{"compound": "Ni6InP", "space_group": "R-3m", "method": "r2SCAN meta-GGA", "remark": "metallic, and in good metals electrons carry most of the heat", "Pugh's ratio B/G": 3.48, "longitudinal speed of sound [km/s]": 5.32, "S-wave velocity VS [km/s]": 2.42, "vm [km/s]": 2.73, "θ_Debye [K]": 359, "theoretical minimum κL [W m⁻¹ K⁻¹]": 1.1}